Within r²SCAN, Ba3CaSe4 in Cmmm is found to have a density of 4.675 g/cm3, a mean NN distance of 3.186 Å, an a-axis length of 9.176 Å, a cell length b of 12.96 Å, a cell parameter along the c axis of 4.586 Å and a ⟨d⟩ from the Se site to its 6 NNs of 3.245 Å.
ZnHg₃Se₄ in R3m, No. 160 was studied in r²SCAN, where its density equals 7.350 g/cm3, its mean NN distance equals 2.588 Å, its a-axis length equals 4.269 Å, its cell parameter along the c axis equals 42.21 Å and its ⟨d⟩ from the Se site to its 4 NNs equals 2.625 Å.
Within r²SCAN, WKCs₂F₆ in Fm3̄m, No. 225 is found to have a density of 5.168 g/cm3, a mean NN distance of 2.344 Å, an a-axis length of 9.184 Å and a ⟨d⟩ from the K site to its 6 NNs of 2.536 Å.
PdV₈ in I4/mmm, No. 139 was studied in r²SCAN, where its density equals 7.089 g/cm3, its mean NN distance equals 2.547 Å, its a-axis length equals 8.890 Å, its cell parameter along the c axis equals 3.046 Å and its ⟨d⟩ from the Pd site to its 14 NNs equals 2.794 Å.
Al₅GaN₅Sb in P3m1, No. 156 was studied in r²SCAN, where its density equals 4.157 g/cm3, its mean NN distance equals 1.959 Å, its a-axis length equals 3.105 Å, its cell parameter along the c axis equals 18.96 Å and its ⟨d⟩ from the N site to its 4 NNs equals 1.901 Å.
Within r²SCAN, AgAl₅S₈ in F4̄3m, No. 216 is found to have a density of 3.199 g/cm3, a mean NN distance of 2.344 Å, an a-axis length of 10.12 Å and an average Al-site bond length (first coordination sphere) of 2.420 Å. In experiments on Ag0.5Al2.5S4 (alloy, spinel, Fd-3m), the density is 3.26 g/cm³ (X-ray density).
Be₂Br₃I in Cm, No. 8 was studied in HSE06+D3, where its density equals 3.407 g/cm3, its mean NN distance equals 2.220 Å, its a-axis length equals 12.56 Å, its cell length b equals 5.648 Å, its cell parameter along the c axis equals 5.923 Å and its β (conventional cell) equals 116.8 deg.
AuAgSc in I4mm, No. 107 was studied in r²SCAN, where its density equals 10.53 g/cm3, its mean NN distance equals 2.870 Å, its a-axis length equals 3.540 Å, its cell parameter along the c axis equals 8.803 Å and its ⟨d⟩ from the Sc site to its 10 NNs equals 2.905 Å.
InZnSc₂ in Fm3̄m, No. 225 was studied in r²SCAN, where its density equals 5.476 g/cm3, its mean NN distance equals 2.985 Å, its a-axis length equals 6.894 Å and its ⟨d⟩ from the In site to its 8 NNs equals 2.985 Å.
Within r²SCAN, WGe2 in P6222 is found to have a density of 12.09 g/cm3, a mean NN distance of 2.649 Å, an a-axis length of 4.809 Å, a cell parameter along the c axis of 6.772 Å and a ⟨d⟩ from the W site to its 10 NNs of 2.726 Å. Experiment gives WGe2 (MoSi2 type, I4/mmm) a density of 12.1 g/cm³ (X-ray density, Ge-rich limit of homogeneity range, X-ray powder diffraction).
Ga₂AsBi in I4̄2d, No. 122 was studied in r²SCAN, where its density equals 6.514 g/cm3, its mean NN distance equals 2.542 Å, its a-axis length equals 6.016 Å, its cell parameter along the c axis equals 11.93 Å and its average bond length from As to its 4 closest atoms equals 2.481 Å.
Within r²SCAN, AlNiPtTi in F4̄3m, No. 216 is found to have a density of 9.810 g/cm3, a mean NN distance of 2.624 Å, an a-axis length of 6.060 Å and a ⟨d⟩ from the Pt site to its 8 NNs of 2.624 Å.
SnAl₃Pd₂ in Pn3̄m, No. 224 was studied in r²SCAN, where its density equals 6.210 g/cm3, its mean NN distance equals 2.616 Å, its a-axis length equals 6.042 Å, its average bond length from Al to its 4 closest atoms equals 2.616 Å and its average bond length from Sn to its 4 closest atoms equals 2.616 Å.
Ca₄As₂ClBr in P2/m, No. 10 was studied in r²SCAN, where its density equals 3.209 g/cm3, its mean NN distance equals 2.949 Å, its a-axis length equals 7.341 Å, its cell length b equals 4.289 Å, its cell parameter along the c axis equals 7.428 Å and its β (conventional cell) equals 109.7 deg.
Within r²SCAN, In₂AuCuS₄ in I4̄, No. 82 is found to have a density of 5.675 g/cm3, a mean NN distance of 2.379 Å, an a-axis length of 5.638 Å, a cell parameter along the c axis of 11.39 Å and a ⟨d⟩ from the In site to its 4 NNs of 2.494 Å.
Within r²SCAN, Pb₄MgS₅ in R3m, No. 160 is found to have a density of 5.299 g/cm3, a mean NN distance of 2.665 Å, an a-axis length of 4.076 Å, a cell parameter along the c axis of 66.23 Å and a ⟨d⟩ from the Pb site to its 4 NNs of 2.885 Å.